{"compound": "HfO2 (hafnium oxide)", "space_group": "Pca2_1", "system": "hydrogen-aluminum pair (H_i–Al_Hf), charge +1, spin 1/2, about C1 symmetry, nucleus: Hf with 7 O at 2.04 to 2.23 Å, 2.04 Å from the atom with the most spin", "method": "PBEsol on HSE06 geometries", "remark": "a lower, rearranged state exists; the electron may be partly the host's own", "spin-up minus spin-down electron count in the atom's Voronoi cell [electrons]": -0.011}
{"compound": "aqueous equilibrium [WO3(H2SiO4)]²⁻ + H4SiO4 + H2O ⇌ [WO2(H2SiO4)(H3SiO4)(OH)(H2O)]²⁻", "system": "ligand, in any protonation state: silicate", "method": "r2SCAN-D4/SMD//B3LYP-D4 with no outer waters", "remark": "not checked against measurements, and ωB97M-V/SMD's mean absolute error on binding constants is 9.3 log units", "log10(Keq) at T = 25 °C": 2.8}
{"compound": "InAl3As4 (indium aluminum arsenide)", "space_group": "P-43m", "system": "substitutional silicon impurity at the aluminum site, ordered phase of the alloy", "method": "DFT-HSE06", "shortest Si–As bond length, q = +1 [Å]": 2.40, "magnitude of the Si displacement from its lattice site for defect charge +1 [Å]": 0.01, "shortest Si–As bond length, q = -1 [Å]": 2.40, "magnitude of the Si displacement from its lattice site for defect charge -1 [Å]": 1.41}
{"compound": "α-cristobalite SiO2(101) with 4.9 single silanols per nm²", "system": "band of the O-H stretch of weakly hydrogen-bonded OH bonded to Si (the higher in wavenumber of 2 such; one mode per cell) at the reacting site before the step O-HfI3* + H2O → O-HfI2(OH)* + HI (earlier: HfI4 binds at O-H and loses I as HI), 1.6 nm² cell", "method": "rev-vdW-DF2", "remark": "such values missed their lab check in r2SCAN+rVV10", "harmonic normal-mode frequency [1/cm]": 3645}
{"compound": "α-Al2O3", "space_group": "R-3c", "system": "carbon-carbon pair (C_O–C_O), C1-symmetric defect with net charge 0", "method": "HSE06 at r2SCAN's lattice", "C-C bond distance at the defect site [Å]": 1.428}
{"compound": "Cu", "space_group": "Fm-3m", "system": "freestanding (110) thin film (t = 1.14 nm), thickness: 9 atomic layers, adsorbate: N (ordered, top side only), coverage: 5.5 atoms/nm²", "method": "DFT-r2SCAN", "remark": "this method missed its lab check on elements' work functions; the adsorbed layer is unstable against desorbing as molecules", "(Φ_top + Φ_bottom)/2 [eV]": 4.63}
{"compound": "SiMe2(NMe2)2 adsorbed on fluorinated rutile SnO2(110), with 4.7 terminal F and 4.7 bridging F per nm²", "system": "adsorbed without dissociation, 0.78/nm²", "method": "RPBE-D3//r2SCAN+rVV10", "remark": "not checked against measurements; the gap nearly closes, so it's sensitive to the cell and method; depends on the slab's thickness", "adsorption energy (negative if bound) [eV]": -1.81}
{"compound": "the reaction Al(CH3)3* → Al(CH3)2* + CH3* on Ru(0001) precovered with 5.9 Cl per nm²", "system": "1.02 nm² cell", "method": "RPBE//rev-vdW-DF2", "transition-state energy referenced to the vapour-phase reactant [eV]": 0.61}
{"compound": "a-In–Ga–Zn–O with cation ratio In:Ga:Zn = 2:1:3", "system": "O atom (bonded to 2 In and 2 Zn; 2.57 Å from the defect) at an O vacancy holding one H (charge +1; as H on metal; the missing O was bonded to 3 In and 1 Zn; nearest metals In at 2.0 Å, Zn at 2.3 Å, In at 2.4 Å, In at 2.5 Å and Zn at 2.8 Å)", "method": "LAK on r2SCAN geometries", "remark": "such values missed their lab check; a learned potential made the glass; the sign means little, as η is near 1", "¹⁷O C_Q [MHz]": -1.78}
{"compound": "MoC", "space_group": "P-6m2", "system": "Bi on Mo's site, rich limits set by the pure elements or spontaneous vacancies, ignoring other compounds", "method": "PBEsol on r2SCAN geometries", "remark": "not checked against measurements", "Bi impurity formation energy in the Mo-rich limit, referenced to bulk Bi [eV]": 7.55, "Bi impurity formation energy in the C-rich limit, referenced to bulk Bi [eV]": 7.10}
{"compound": "short-circuited Ru(0001)/Pca2_1-Hf0.5Zr0.5O2(111)/Ru(0001) heterostructure", "system": "6 cation planes thick, ordered alloy, hcp Ru strained to fit the film, abrupt single-domain model, polarization counted from cubic fluorite, with Nb in place of the metal of the electrode's first plane at its top interface, polarized toward the top interface, at the interface that the polarization points toward", "method": "r2SCAN+rVV10", "remark": "not checked against measurements; the film became distorted at an interface", "number of contacts per unit area between film Hf and electrode Nb atoms [per nm²]": 17.7, "shortest Hf(film)–Nb(electrode) distance [Å]": 3.00, "mean contact distance between the film's hafnium and the electrode's niobium atoms [Å]": 3.35}
{"compound": "amorphous In-Ga-Zn oxide (In:Ga:Zn = 1:3:2)", "system": "O atom (bonded to 1 In and 3 Zn at 1.94 to 2.17 Å), defect-free, quenched sample 8", "method": "LAK on r2SCAN geometries", "remark": "such values missed their lab check; a learned potential made the glass", "¹⁷O C_Q [MHz]": -2.49}
{"compound": "elementary step SiHCl3* → SiCl3* + H* on Mo3Si(110) (Si termination) with CO pre-adsorbed at 3.0 per nm²", "system": "simulation cell of 1.35 nm² in the surface plane", "method": "harmonic transition-state theory on rev-vdW-DF2", "remark": "this method missed its lab check on clean surfaces' barriers; may be too fast, as any rise to the separated fragments isn't counted", "200 °C forward rate constant, log10(k/s⁻¹)": 11.3, "300 °C forward rate constant, log10(k/s⁻¹)": 11.5, "400 °C forward rate constant, log10(k/s⁻¹)": 11.6}
{"compound": "a-In–Ga–Zn–O with cation ratio In:Ga:Zn = 1:1:2", "system": "In atom (neighbours O at 2.07, 2.08, 2.11 and 2.12 Å; nearest metal Zn at 2.91 Å; 4.34 Å from the defect) at an O vacancy with one H 3.6 Å away (charge 0; as H on metal; the missing O was bonded to 1 In, 1 Ga and 2 Zn; the metals nearest to the vacant site are In at 2.0 Å, In at 2.0 Å, Zn at 2.1 Å, Ga at 2.6 Å and Zn at 3.3 Å)", "method": "DFT-r2SCAN", "remark": "not checked against measurements; a learned potential made the glass; it may ionize in a larger cell; this method's Ga and In couplings were 30 to 70% too small in two measured radicals; the isotropic part lacks core polarization; this form is never the stable one in HSE06", "isotropic hyperfine interaction with the indium-115 nucleus [MHz]": 171, "principal value of A(¹¹⁵In) with the smallest magnitude [MHz]": 170, "principal value of A(¹¹⁵In) with the second-largest magnitude [MHz]": 170, "largest-magnitude principal value of the ¹¹⁵In hyperfine tensor [MHz]": 174}
{"compound": "H3PO4 attack on a Si(OH)2F-OSi(OH)3 cluster representing SiO2 with Si–O bond rupture in aqueous medium", "system": "no added explicit water, 1 mol L⁻¹ etchant, alternative associative mechanism to the lowest-lying path found", "method": "r2SCAN-D4/SMD//B3LYP-D4", "remark": "this method missed its lab check", "free energy of activation ΔG_act (25 °C, max. rise from reactants or any prior minimum) [kJ/mol]": 62.9}
{"compound": "gas-phase reaction Ga(CH3)3 + CH3SH → Ga(CH3S)(CH3)2 + CH4", "method": "transition-state theory with Eckart tunneling on ωB97M-V//ωB97X-D3(BJ)", "remark": "this method missed its lab check on rates", "log₁₀ reaction probability per collision (100 °C, high-pressure limit)": -11.5, "log₁₀ reaction probability per collision (200 °C, high-pressure limit)": -10.2, "log₁₀ reaction probability per collision (300 °C, high-pressure limit)": -9.3, "log₁₀ reaction probability per collision (400 °C, high-pressure limit)": -8.6}
{"compound": "SiCl4_ad on the Si termination of tetragonal WSi2(112) already bearing N adatoms at an areal density of 7.2 nm⁻²", "system": "simulation cell of 1.24 nm² in the surface plane", "method": "r2SCAN+rVV10//rev-vdW-DF2", "remark": "the same calculation in rev-vdW-DF2 missed its lab check on clean surfaces; the surface itself rearranges", "adsorption energy E_ads (negative = bound) [eV]": -0.58, "change in adsorption energy relative to the clean surface (positive = weaker binding) [eV]": -0.15}
{"compound": "3C-SiC", "space_group": "F-43m", "system": "carbon interstitial, total magnetic moment 0 μB for q = +2 and 1 μB for q = +1", "method": "DD-r2SCAN", "remark": "a lower electronic state was found; such barriers missed their lab check, and real ones can be far lower", "electron capture barrier from Marcus theory (initial charge state +2) [eV]": 0.35, "classical hole-capture energy barrier from the crossing of the configuration-coordinate curves, initial charge +1 [eV]": 0.18, "nonradiative hole capture barrier in the Marcus approximation, charge state +1 before capture [eV]": 0.14}
{"compound": "diamond cubic Si", "space_group": "Fd-3m", "system": "Te on Si's site next to interstitial O, charge +1, spin 1/2, about Cs symmetry, nucleus: Si with 4 Si at 2.35 to 2.36 Å, 5.75 Å from the atom with the most spin, mean of 2 alike, the lower in isotropic coupling's size of 2 such", "method": "PBEsol on HSE06 geometries", "remark": "probably depends on the cell's size; the isotropic part lacks core polarization", "²⁹Si isotropic hyperfine coupling constant [MHz]": -18.7, "²⁹Si dipolar hyperfine coupling T (A∥ = a_iso + 2T) [MHz]": -0.41}
{"compound": "the reaction MoOCl3* → MoCl3* + O* on Mo(110) precovered with 10.7 NH per nm²", "system": "1.12 nm² cell", "method": "rev-vdW-DF2", "remark": "the layer rearranges into a higher form than its reference, and a lower one may exist; further bonds break past the saddle", "r(Mo···O) of the scissile bond in the transition structure [Å]": 2.86, "imaginary frequency of the transition state (magnitude, rigid slab) [1/cm]": 43, "net adsorbate charge at the transition state from Bader analysis [e]": -1.68, "ΔE_ZPE‡ for the forward reaction [eV]": -0.01}
{"compound": "a-In–Ga–Zn–O with cation ratio In:Ga:Zn = 10:1:1", "system": "O atom (bonded to 3 In; 3.56 Å from the defect) at an O vacancy (charge 0; the missing O was bonded to 2 In and 1 Ga; nearest metals Ga at 1.5 Å, In at 1.6 Å, In at 2.3 Å, In at 3.2 Å and In at 3.5 Å)", "method": "DFT-r2SCAN", "remark": "such values missed their lab check; a learned potential made the glass", "¹⁷O C_Q [MHz]": 4.73, "electric-field-gradient (EFG) asymmetry η": 0.68}
{"compound": "Ir", "space_group": "Fm-3m", "system": "cleavage along a (111) plane doped with Au at Ir sites, 3.91 Au atoms/nm² (1 per 4 primitive surface cells), charge-neutral supercell, cleaved between atomic layers 2.22 Å apart", "method": "PBEsol on rescaled r2SCAN geometries", "remark": "not checked against measurements", "ideal work of separation to form two relaxed surfaces [J m-2]": 4.45}
{"compound": "bare Ni(111) surface", "system": "ordered monolayer of the thiol C8H18S (R-SH → RS* + ½ H2, R = octyl), coverage 5.5 molecules nm⁻², 2 per surface cell", "method": "optB88-vdW on rev-vdW-DF2 geometries", "remark": "not checked against measurements; noisy by about 0.05 eV", "work function Φ of the uncoated substrate [eV]": 5.39}
{"compound": "wurtzite GaN", "space_group": "P63mc", "system": "Ge on Ga's site next to interstitial F, charge +1, spin 1/2, about C1 symmetry, nucleus: N with 4 Ga at 1.94 to 1.97 Å, 2.74 Å from the atom with the most spin", "method": "PBEsol on HSE06 geometries", "remark": "this charge is never the stable one", "isotropic part of the nitrogen-14 hyperfine tensor [MHz]": 12.9, "nitrogen-14 anisotropic hyperfine parameter (A∥ − a)/2 [MHz]": 5.10, "¹⁴N quadrupole coupling constant e²qQ/h [MHz]": 0.13, "spin-up minus spin-down electron count in the atom's Voronoi cell [electrons]": 0.098}
{"compound": "amorphous In-Zn oxide (In:Zn = 1:5)", "system": "O atom (bonded to 2 In and 2 Zn; 3.15 Å from the defect) at interstitial H (charge -1; as H on metal; nearest metals Zn at 1.6 Å, In at 1.9 Å, Zn at 2.2 Å, Zn at 3.1 Å and In at 3.2 Å)", "method": "DFT-r2SCAN", "remark": "not checked against measurements; a learned potential made the glass; usually not the lowest form at this charge; includes a lasting rearrangement of the glass; without the cell's charged background, about 0.2 eV higher per unit of positive charge; with the core hole its sign may differ", "ΔEB(O 1s, initial state) with respect to the pristine-film O average [eV]": 0.18, "initial-state chemical shift of the O 1s XPS binding energy from the same atom's defect-free value [eV]": 0.14}
{"compound": "amorphous TiSi2O6", "system": "reaction Ti-O + NH3 → Ti-NH2 + H-O of one molecule with one Ti-O bond, at one 1.79 Å bond picked as typical, with the attacked Ti bonded to 4 O, and the leaving O to 1 Si and 1 Ti at an angle of 129° to the bond", "method": "transition-state theory on r2SCAN+rVV10", "remark": "not checked against measurements; a learned potential made the glass; other bonds change too; the search is unsure in glasses with a metal; the attacked bond doesn't fully break; no tunnelling or back reaction", "log₁₀ of the pseudo-first-order rate constant per bond in s⁻¹, in equilibrium with gas at 1 bar and 400 °C": -2.8, "log₁₀ of the pseudo-first-order rate constant per bond in s⁻¹, in equilibrium with gas at 1 bar and 900 °C": 1.1}
{"compound": "amorphous indium gallium oxide with an atomic In:Ga ratio of 1:5", "system": "Ga atom (bonded to 4 O at 1.85 to 1.89 Å), melt-quench model no. 5, without defects", "method": "LAK on r2SCAN geometries", "remark": "such values missed their lab check; a learned potential made the glass", "⁷¹Ga NMR quadrupolar coupling parameter C_Q [MHz]": 13.3}
{"compound": "AlN (aluminum nitride)", "system": "vacancy-beryllium pair (Va_N–Be_Al), energetically preferred configuration in each charge state", "method": "DFT-HSE06", "remark": "not checked against measurements", "relaxation volume in charge state +2 with the Fermi level at the valence band maximum [Å³]": 3.2, "charge-state +2 relaxation volume, Fermi level pinned to the conduction band edge [Å³]": 17.2, "slope of defect formation energy vs. (001) biaxial tensile strain, charge state +2, Fermi level at VBM [meV/%]": 76, "lowest slope of formation energy vs. tensile strain among defect orientations, uniaxial stress along [100], charge +2, Fermi level at the valence band maximum [meV/%]": 16, "upper limit over orientations of the formation energy vs. tensile strain slope, uniaxial stress along [100], charge +2, Fermi energy at the valence band edge [meV/%]": 50}
{"compound": "the gas-phase dissociative ionization e⁻ + Hf(NMe2)(OH)3 → Hf(NMe2)(OH)2 + OH⁺ + 2 e⁻", "method": "CCSD(T)//ωB97X-D3(BJ)", "remark": "not checked against measurements", "reaction threshold energy from thermochemistry at 0 K [eV]": 18.56}
{"compound": "BN", "space_group": "F-43m", "system": "Co on B's site, net spin 2 μB at charge 0 and 3 μB at charge -1", "method": "DFT-r2SCAN", "remark": "such values missed their lab check", "relaxation energy in charge state 0, from the equilibrium geometry of charge state -1 [eV]": 0.46, "S (q = 0, from the q = -1 geometry)": 4.4, "1D effective phonon energy ħΩ, charge 0, 0/-1 CCD [meV]": 88, "relaxation energy in charge state -1, from the equilibrium geometry of charge state 0 [eV]": 0.49, "S (q = -1, from the q = 0 geometry)": 4.5, "1D effective phonon energy ħΩ, charge -1, 0/-1 CCD [meV]": 94}
{"compound": "a free-standing (100) film of 8 cation layers cut from tetragonal (P42/nmc) Hf0.5Zr0.5O2", "system": "indexed on a 3.6 × 3.6 × 5.2 Å cell, Hf and Zr in alternate planes, with 1 × (O added as a peroxide) on each face per 37 Å² cell", "method": "one-shot HSE06 on r2SCAN+rVV10 orbitals and geometries", "remark": "not checked against measurements; the bare film is only metastable; it may have no barrier to the lower form; only metastable", "ΔE_rxn for bare film + O2 → surface peroxide, per O added (negative if exothermic) [eV]": 0.223, "ionisation energy minus that of the adsorbate-free film (taken from the bulk valence band edge, mean of both sides) [eV]": -0.22}
{"compound": "Ga2O3 in the amorphous state", "system": "O atom (bonded to 3 Ga; 3.11 Å from the defect) at interstitial H (charge -1; as H on metal; nearest metals Ga at 1.5 Å, Ga at 2.4 Å, Ga at 3.1 Å, Ga at 3.2 Å and Ga at 3.3 Å)", "method": "DFT-r2SCAN", "remark": "not checked against measurements; a learned potential made the glass; usually not the lowest form at this charge; without the cell's charged background, about 0.2 eV higher per unit of positive charge; with the core hole its sign may differ", "ΔEB(O 1s, initial state) with respect to the pristine-film O average [eV]": 0.07, "initial-state chemical shift of the O 1s XPS binding energy from the same atom's defect-free value [eV]": -0.07}